Calculated properties

## (10-10)-oriented AuBi surface (space group P63/mmc, no. 194), 15.9 Å thick
r2SCAN results
average nearest-neighbor distance: 2.857 Å
slab thickness between the outermost nuclei: 14.34 Å
minimum atomic pair distance r_min: 2.784 Å

## (100)-oriented Ba2Au surface (space group I4/mcm, no. 140), 7.8 Å thick
r2SCAN results
average nearest-neighbor distance: 3.210 Å
slab thickness between the outermost nuclei: 6.929 Å
minimum atomic pair distance r_min: 3.191 Å